[BEEF-vdW] Sr4Hf3RuO12 (#123): net moment = 0.00 μB/atom
[r2SCAN+D3(BJ)] C5H5NO3 (#62), under 4 GPa: computed smallest direct gap = 3.799 eV
[GAM] Ba2SrIrSe6 (Fm-3m): energy of formation = -0.72 eV/atom
[r²SCAN] CdWN2 (P63/mmc): elastic constant C33 = 304.4 GPa, elastic constant C44 = 40.05 GPa, Poisson's ratio (Hill average) = 0.324, longitudinal speed of sound in a polycrystal = 5.322 km/s, transverse speed of sound in a polycrystal = 2.717 km/s, elastic Debye temperature = 403.7 K
[GGA-PBEsol] Mo2CoNi2Si4 (#156): volume = 13.7 Å³/atom
[PET-MAD-S 1.6 (machine-learned potential)] MgCuSb (#194): lowest optical phonon at the zone centre (negative if imaginary) = -97.42 cm⁻¹
[r²SCAN] Sn5S2SeTe2 (#166), under 6 GPa: volume = 25.4 Å³/atom
[HSE] Ba2RuFeO6 (#225) (remark: doubtful): computed band gap = 1.43 eV
[r2SCAN+rVV10] Hf4NbS8Te2 (#156), +1% uniaxial strain parallel to [11-20]: lattice constant a = 3.641 Å, lattice constant c = 30.48 Å, density = 6.220 g/cm³, mean distance to the nearest neighbour = 2.571 Å, shortest distance from Te to its first shell of neighbours = 2.822 Å, longest distance from Te to its first shell of neighbours = 2.869 Å
[r²SCAN] Pd8Sn2Bi (C2/m), -1.6% uniaxial strain along [100]: lattice constant a = 14.56 Å, lattice constant b = 4.125 Å, lattice constant c = 6.508 Å, density = 11.58 g/cm³, mean distance to the nearest neighbour = 2.681 Å, shortest distance from Sn to its first shell of neighbours = 2.664 Å
[PET-OMAD-S (machine-learned potential)] ScNbN2 (#164): bulk modulus = 246 GPa
[DFT-LDA] cesium hexafluorotantalate (CsTaF6) (#148), lattice parameters set to TlTaF6 values: computed smallest direct gap = 6.549 eV
[PET-OMat-S (machine-learned potential)] ScCoTiSi2 (#12), under biaxial strain of +3% in the (100) plane, other dimensions fixed: energy relative to the unstrained cell = 25.33 meV/atom, mean in-plane stress, positive in tension = 8.417 GPa
[BEEF-vdW] GaAl4N2P3 (R3m): energy of formation = -0.53 eV/atom
[GGA-PBEsol] Mn2CrSiS6 (#146): computed band gap = 0.00 eV
[PET-OMAD-S (machine-learned potential)] Ti2MoWAg6Al6 (#69): volume = 15.9 Å³/atom